Simulation summary

formula, system, method, remark, binding energy to the surface (negative if bound) [eV]
adsorbed TiBr4 on bare Ru(0001), "undissociated, 0.99 molecules/nm²", rev-vdW-DF2, "the same calculation in r2SCAN+rVV10 missed its lab check; partly dissociated, with a bond stretched by over 18%", -3.90